We ran DFT (PBEsol) on the (11-20) surface of VNi2Be in P63/mmc (no spin) and found that its surface energy is 2.67 J/m².